Computed values

At the MACE-MPA-0 (machine-learned potential) level, a neutral Ni-on-Pt antisite (next to 7 Al and 1 Ni) in Pt3NiCuAl7 (Amm2) (24-atom cell, from the pure elements) shows an energy of formation of 1.31 eV.
According to hybrid DFT (HSE06), Hf1 O8 Sr4 Ti1 (#65) has a cell volume per atom of 14.3 Å^3/atom.
At the DFT (r2SCAN) level, the (110) facet of Cu2 In1 Mg1 (#225) (8.9 Å thin film) shows a specific surface energy of 0.89 J/m².
At the PBEsol+DMFT level, Al3 Co3 Ir4 Pt2 (#139) shows a maximum PM-phase persistent d-shell moment of 1.081 Bohr magnetons, a maximum short-time (τ = 0) d-shell moment of 1.697 Bohr magnetons and a quasi-particle mass in units of the bare band mass of 1.938.
According to DFT (LDA), N4 Nb3 O4 Ta1 (#8) has an electron effective mass of 0.77 m₀.
According to DFT (r2SCAN), the (100) facet of Be1 S4 Zn3 (#121) (13.1 Å thin film) has an IP of 6.65 eV.
At the DFT (PBEsol) level, Zr3VIn2C2 (P3m1) shows a cell volume per atom of 16.7 Å^3/atom.
At the DFT (r2SCAN) level, neutral Ga on the Al site (Ga_Al) (site 1 of 2) in Al2 As1 Ga6 Sb7 (#156) (48-site supercell) shows a mean outward displacement of first-shell atoms from the defect site of -0.012 Å and a maximum host-atom displacement of 0.012 Å.